At the HSE06 on r2SCAN+rVV10 geometries level, perovskite-type SrTiO3 in which sodium replaces 4 of the strontium atoms and tantalum replaces 4 of the titanium atoms in 8 formula units (single stress-free SQS cell, P1) (remark: not checked against measurements) shows a calculated band gap of 3.70 eV.
According to HSE06 on r2SCAN+rVV10 geometries, AbA-BcB-AbA-BcB-CaC-BcB-stacked 6L WSe2 (registry given bottom first, anions in caps) (remark: not checked against measurements) has a calculated band gap of 1.60 eV.